[GW (G0W0 from r²SCAN)] ordered Mg0.5Cd0.5O (Pna2_1), start: r²SCAN: calculated electronic band gap = 3.4 eV
[DFT-r2SCAN] ordered Hf0.75Zr0.25OSe (R3): calculated electronic band gap = 2.5 eV
[GW (G0W0 from r²SCAN)] LaPbO2Br (Cmcm), start: r²SCAN: calculated electronic band gap = 4.5 eV
[rev-vdW-DF2] ZnSb2Br2 (R-3m): calculated electronic band gap = 0.1 eV
[rev-vdW-DF2] BaN2 (P3_121): calculated electronic band gap = 0.0 eV
[DFT-HSE06] ZrCuTlS3 (Cmcm): calculated electronic band gap = 1.6 eV
[DFT-HSE06] alpha-In2CdSe4: calculated electronic band gap = 1.8 eV [experiment: band gap 1.55 eV (α, indirect, photoconductivity)]
[DFT-HSE06] HgNb2O6 (C2/m): calculated electronic band gap = 3.6 eV